At the HSEsol level, double perovskite tricalcium tungstate shows a formation energy from the elements of -2.93 eV/atom. As measured, it has a formation enthalpy of -2930.5 kJ/mol (298 K).
At the r2SCAN0 level, RbSn2Br5 (space group I4/mcm, tetragonal) shows a formation energy from the elements of -1.18 eV/atom.
At the r2SCAN level, Na2Ga2GeS6 (space group Fdd2) shows a formation energy from the elements of -0.97 eV/atom.
According to PBE, hexagonal cerous oxide has a formation energy from the elements of -3.27 eV/atom. In experiments on Ce2O3 (P-3m1), the formation enthalpy is -1796.2 kJ/mol (298 K).